Simulation summary

At the r2SCAN meta-GGA level, KAcCuO₃ [C2/m] shows an electron density-of-states effective mass of 7.7 m0, an effective density of states in the conduction band at room temperature of 5.3e+20 per cm³, an energy of the next same-spin conduction band above the lowest conduction band of 0.00 eV, a hole effective mass mh* of 0.81 m0, a density of states effective mass of holes of 4.5 m0 and an effective valence band density of states (300 K) of 2.4e+20 per cm³. At the r2SCAN+rVV10 level, CsSrVSe₄ [P2₁/m] shows an electron effective mass along the b axis of 1.1 m0, an electron effective mass me* along the a direction of 2.7 m0 and a me* (⊥ ab) of 7.9 m0. According to r2SCAN meta-GGA, Sr₂Bi₂O₅ [Pnma] has a Pugh's ductility index (B/G) of 1.76, a longitudinal elastic wave velocity (vl) of 3.66 km/s, a S-wave velocity VS of 2.08 km/s, a mean sound velocity vm of 2.31 km/s, a Debye temperature (ΘD) of 258 K and a theoretical minimum κL of 0.61 W m-1 K-1. According to r2SCAN meta-GGA, Zr₂Cu₂P₃ [C2/m] has a volume per atom of 15.9 Å^3/atom. At the r2SCAN meta-GGA level, Mg3PtAg2 [P4/mmm] shows a principal component of the electric field gradient at the silver site of 0.39 ×10²¹ V/m² and a (Vxx − Vyy)/Vzz at the Ag site of 0.00. According to r2SCAN+U, Ca₂NbVO₆ [P1̄] has an elastic modulus c44 of 83.1 GPa, an elastic modulus c55 of 83.8 GPa, an elastic modulus c66 of 125 GPa, an elastic modulus c14 of 10.1 GPa, an elastic modulus c15 of -6.0 GPa and an elastic modulus c16 of 3.8 GPa. According to r2SCAN meta-GGA, Nb3V8Sb [P3m1] has a reflectivity at 450 nm of 59 %, a reflectivity at 550 nm of 60 %, a reflectivity at 633 nm of 62 % and a reflectivity at 650 nm of 62 %. At the r2SCAN shifted to the HSE06 gap level, Ba₆Sc₂Ga₄O₁₅ [P2/c] shows a photon energy hν at the 1 per micron onset of direct absorption of 5.21 eV, a calculated onset energy in excess of the band gap Eg of 0.07 eV, a photon energy hν at the 10 per micron onset of direct absorption of 6.18 eV, a direct absorption coefficient at 589 nm of 0.00 per μm and a limiting efficiency of a 0.5-micrometre-thick solar cell based on the direct absorption spectrum of 0.0 %. According to r2SCAN+U+rVV10 shifted to the HSE06 gap, Tl₂VBr₄Cl₂ [C2/m] has a zero-frequency electronic refractive index of 2.38, a high-frequency dielectric constant ε∞ of 5.66, an index of refraction n for 589 nm light of 2.96, a Δn(λ → ∞) of 0.149, an optical birefringence at 589 nm of 0.525 and a photon energy hν at the 1 per micron onset of direct absorption of 1.89 eV. At the r2SCAN meta-GGA level, Ba₄Sc₃UO₁₂ [Im3̄m] shows a net spin moment of 0.05 Bohr magnetons per atom. According to r2SCAN meta-GGA, SnMo6Se8 [R-3] has an Im ε_inter at ħω = 0.5 eV of 9.8, an Im ε_inter at ħω = 0.75 eV of 9.8, an Im ε_inter at ħω = 1 eV of 5.0, an Im ε_inter at ħω = 1.25 eV of 4.5, an Im ε_inter at ħω = 1.5 eV of 12 and an Im ε_inter at ħω = 2 eV of 12. According to r2SCAN+rVV10, LiGeTe₂ [P1̄] has a shortest Ge–Ge distance of 2.43 angstrom, a first-neighbor distance r(Ge–Te) of 2.52 angstrom and a first-neighbor distance r(Li–Te) of 2.94 angstrom.